DFT results

BaSbAs (space group Cmcm) was studied in r2SCAN+rVV10, where its formation energy from the elements equals -0.94 eV/atom.
Within DFT-r2SCAN, RuCo$_{2}$YB$_{2}$ (space group Cmmm) (spin polarisation off) is found to have a formation energy from the elements of -0.43 eV/atom.
Sn$_{2}$Cu$_{2}$Gd (space group P4/nmm) was studied in DFT-r2SCAN, where its formation energy from the elements equals -0.37 eV/atom.
Cr$_{3}$COF$_{3}$ (space group Imm2) was studied in r2SCAN+rVV10, where its formation energy from the elements equals -1.91 eV/atom.
rhombohedral CoReO4Br (space group R3m) was studied in DFT-r2SCAN, where its formation energy from the elements equals -1.41 eV/atom.
Mg$_{2}$NaKF$_{6}$ (space group Fm$\bar{3}$m) was studied in DFT-HSE06, where its formation energy from the elements equals -3.37 eV/atom.
Within DFT-r2SCAN, BaTa$_{2}$O$_{6}$ (barium metatantalate) (space group P6$_{3}$/mcm) is found to have a formation energy from the elements of -3.27 eV/atom.
Within r2SCAN+U+rVV10, MnCs$_{3}$Cl$_{5}$ (space group I4/mcm) is found to have a formation energy from the elements of -2.10 eV/atom.